Calculations on a Ga atom (bonded to 4 O; 2.61 Å from the defect) at interstitial H (charge +1; as a hydroxyl; nearest metals Zn at 2.3 Å, Ga at 2.6 Å, In at 2.6 Å, In at 2.7 Å and Ga at 2.9 Å) in amorphous In-Ga-Zn-O (In:Ga:Zn = 2:3:1) with HSE06 on r2SCAN geometries (remark: such values missed their lab check; a learned potential made the glass) yield a ⁷¹Ga quadrupole coupling C_Q (eQV_zz/h) of 15.5 MHz.
Calculations on a Ga atom (bonded to 6 O; 3.92 Å from the defect) at an O vacancy (charge 0; the missing O was bonded to 3 Ga; nearest metals Ga at 1.4 Å, Ga at 1.8 Å, Ga at 2.2 Å, Ga at 3.4 Å and Ga at 3.4 Å) in amorphous In-Ga oxide (In:Ga = 1:5) with HSE06 on r2SCAN geometries (remark: such values missed their lab check; a learned potential made the glass) yield a ⁷¹Ga quadrupole coupling C_Q (eQV_zz/h) of 19.6 MHz.
With LAK on r2SCAN geometries, we obtain for a Ga atom (bonded to 4 O; 2.75 Å from the defect) at interstitial H (charge +1; as a hydroxyl; nearest metals Ga at 2.5 Å, Ga at 2.6 Å, Ga at 2.7 Å, Zn at 2.9 Å and Ga at 2.9 Å) in amorphous oxide of Ga and Zn in the atomic ratio 2:1 (remark: such values missed their lab check; a learned potential made the glass; includes a lasting rearrangement of the glass) a ⁷¹Ga quadrupole coupling C_Q (eQV_zz/h) of 7.4 MHz.
Calculations on a Ga atom (neighbours O at 1.82, 1.91, 1.94 and 2.03 Å; H at 1.62 Å; nearest metal Ga at 2.99 Å; 1.62 Å from the defect) at interstitial H (charge -1; as H on metal; nearest metals Ga at 1.6 Å, In at 2.0 Å, Ga at 2.7 Å, In at 2.7 Å and Ga at 3.3 Å) in amorphous oxide of In and Ga in the atomic ratio 1:1 with HSE06 on r2SCAN geometries (remark: such values missed their lab check; a learned potential made the glass; usually not the lowest form at this charge) yield a ⁷¹Ga quadrupole coupling C_Q (eQV_zz/h) of -10.5 MHz and a ηQ of 0.35.
Calculations on a Ga atom (bonded to 4 O; 2.56 Å from the defect) at interstitial H (charge -1; as H on metal; nearest metals In at 1.7 Å, Ga at 2.6 Å, In at 2.7 Å, Ga at 2.8 Å and Zn at 2.8 Å) in amorphous In-Ga-Zn-O (In:Ga:Zn = 1:4:1) with HSE06 on r2SCAN geometries (remark: such values missed their lab check; a learned potential made the glass; usually not the lowest form at this charge) yield a ⁷¹Ga quadrupole coupling C_Q (eQV_zz/h) of -8.3 MHz.
With HSE06 on r2SCAN geometries, we obtain for a Ga atom (bonded to 4 O; 3.38 Å from the defect) at an O vacancy holding two H (charge +2; as one H on metal and a hydroxyl; the missing O was bonded to 2 Ga and 1 Zn; nearest metals Ga at 1.8 Å, Ga at 2.1 Å, Zn at 2.5 Å, Ga at 2.9 Å and Ga at 3.1 Å) in amorphous oxide of Ga and Zn in the atomic ratio 5:1 (remark: such values missed their lab check; a learned potential made the glass; the sign means little, as η is near 1) a ⁷¹Ga quadrupole coupling C_Q (eQV_zz/h) of -31.0 MHz.
With LAK on r2SCAN geometries, we obtain for a Ga atom (bonded to 4 O at 1.81 to 1.88 Å) in amorphous oxide of In and Ga in the atomic ratio 2:1 (defect-free, melt-quenched sample 7) (remark: such values missed their lab check; a learned potential made the glass) a ⁷¹Ga quadrupole coupling C_Q (eQV_zz/h) of 13.9 MHz.
With HSE06 on r2SCAN geometries, we obtain for a Ga atom (bonded to 4 O; 3.13 Å from the defect) at an O vacancy holding one H (charge +1; as H on metal; the missing O was bonded to 2 Ga and 1 Zn; nearest metals Ga at 1.8 Å, Zn at 2.0 Å, Ga at 3.1 Å, Ga at 3.5 Å and Zn at 3.6 Å) in amorphous oxide of Ga and Zn in the atomic ratio 1:1 (remark: such values missed their lab check; a learned potential made the glass; the sign means little, as η is near 1) a ⁷¹Ga quadrupole coupling C_Q (eQV_zz/h) of -17.6 MHz.